Within r2SCAN, Ag10Hg3In3 (space group P-3m1) is found to have a bulk modulus B_0 of 78 GPa.
ScTiCo₂Si₂ (space group #31) was studied in r2SCAN, where its bulk modulus B_0 equals 150 GPa.
a Cs₂BeI₄(101̄) slab (space group #11) was studied in DD-RSH-CAM, as a correction to r2SCAN+rVV10 (remark: edges about 0.8 eV deeper on a face of like energy), where its DD-RSH-CAM ionization potential equals 6.52 eV and its EA (DD-RSH-CAM) equals 0.14 eV.
Within r2SCAN, Ni4FeO5 (space group I4/m) is found to have a shear modulus G of 85 GPa and a Young's modulus of 226 GPa.
Within r2SCAN, without spin-orbit coupling, over all directions, GdCu₁₈In₉Ga₈O₃₆ (space group #164) is found to have an effective mass of electrons of 0.51 mₑ.
Li2LaAlO4 (space group P3121) was studied in r2SCAN+U ΔSCF, scaled to measurement, where its estimated position of the lowest-energy 4f–5d absorption of trivalent cerium equals 3.07 eV.
NaHgVO₄ (space group #74) was studied in r2SCAN+U, where its bulk modulus B_0 equals 60 GPa.
Within r2SCAN, a ZrSiS(001) slab (space group #129) is found to have a work function φ of 4.78 eV.